interstitial hydrogen in amorphous tin zinc oxide (Sn:Zn = 1:2) (sample-averaged, Fermi level at the conduction band minimum (n-type limit), ½H2 reference) was studied in HISS (remark: a learned potential made the glass; not checked against measurements), where its min. E_f over sites (charge state +1) equals -0.83 eV and its ΔE_f(q = -1) at the lowest-energy site, with q = -1 limited to the hydride equals 0.08 eV. Within r²SCAN, interstitial hydrogen in amorphous indium hafnium oxide (In:Hf = 5:1) (model 3 (155 atoms/cell), Fermi level at E_C, reservoir ½H2) (remark: a learned potential made the glass; not checked against measurements; includes a lasting rearrangement of the glass) is found to have a ΔE_f of OH adjacent to two trapped electrons at its lowest-energy site (q = -1) of 0.78 eV. interstitial H in amorphous In-Si oxide (In:Si = 14:1) (152-atom sample no. 5, Fermi level at the conduction band minimum, against ½H2) was studied in r²SCAN (remark: a learned potential made the glass; not checked against measurements; the trap may ionise in a larger cell; includes a lasting rearrangement of the glass), where its ΔE_f of OH adjacent to two trapped electrons at its lowest-energy site (q = -1) equals 0.48 eV. Within HSE06 (relaxed in HSE06), H at an interstitial site in amorphous In-Si-Zn oxide (In:Si:Zn = 3:1:2 at. ratio) (model 2 (145 atoms/cell), Fermi level at E_C, reservoir ½H2) (remark: a learned potential made the glass; not checked against measurements; includes a lasting rearrangement of the glass) is found to have a ΔE_f of OH adjacent to two trapped electrons at its lowest-energy site (q = -1) of 0.04 eV. interstitial hydrogen in amorphous indium tin oxide (In:Sn = 9:1) (model 2 (153 atoms/cell), Fermi level at E_C, reservoir ½H2) was studied in r²SCAN (remark: a learned potential made the glass; not checked against measurements; the trap may ionise in a larger cell), where its ΔE_f of OH adjacent to two trapped electrons at its lowest-energy site (q = -1) equals 0.84 eV. Within HISS, interstitial H in amorphous In-Ga-Zn oxide (In:Ga:Zn = 1:3:2) (168-atom sample no. 1, Fermi level at the conduction band minimum, against ½H2) (remark: a learned potential made the glass; not checked against measurements) is found to have a ΔE_f(q = -1) at the lowest-energy site, with q = -1 limited to the hydride of -0.12 eV. interstitial H in amorphous In-Ge oxide (In:Ge = 5:1) (155-atom sample no. 4, Fermi level at the conduction band minimum, against ½H2) was studied in r²SCAN (remark: a learned potential made the glass; not checked against measurements; the trap may ionise in a larger cell; includes a lasting rearrangement of the glass), where its ΔE_f of OH adjacent to two trapped electrons at its lowest-energy site (q = -1) equals 0.09 eV.